Calculated properties

Task: estimate the DFT (r2SCAN) result for the (0001) surface of Ni12Ge4SiTe7 [R3m] (slab: large).
Answer: Cl adsorption energy (r2SCAN) -1.30 eV, r2SCAN-calculated adsorption energy E_ads for OH -1.17 eV and r²SCAN adsorption energy difference ΔE_Cl − ΔE_OH -0.13 eV